Calculated properties

r²SCAN predicts that In₃AlN₄ [Pmn2₁, #31] has an optical dielectric constant calculated with r2SCAN of 6.52. r²SCAN+U gives a (103̄) slab of Ni₉O₁₀ [P1̄, #2] a H₂O adsorption energy (ΔE_ads) at a cationic metal or metalloid center of -0.75 eV, a NH₃ adsorption energy (ΔE_ads) at a cationic metal or metalloid center of -0.97 eV and an E_ads(H₂O) − E_ads(NH₃) on a metal or metalloid ion of 0.22 eV. r²SCAN predicts that CsCo₂₄Ge₂₆ [C2, #5] has a mean atomic volume of 13.8 Å³/atom. r²SCAN gives YZr₂V₃N₃ [Pmm2, #25] a modulus of rigidity of 119 GPa and a Young's modulus E of 296 GPa. r²SCAN+U predicts that Ni₃Rh₂O₆ [C2/m, #12] has an oxygen evolution overpotential η of 0.49 V, a reaction Gibbs energy ΔG of the OH-to-O step of 1.25 eV and an OH adsorption free energy of 0.25 eV. r²SCAN predicts that Nd2MgGe2 [P4/mbm] (face: (0 0 1)) has an A({001})/A_total from the Wulff construction of 0.0 %. r²SCAN predicts that pure-silica zeolite A (SiO₂) has a hole self-trapping energy of 0.70 eV and an ε_STH − ε_VBM of 2.00 eV. HSE predicts that BiO2 [C2/c] has a ΔHf of -0.90 eV atom⁻¹.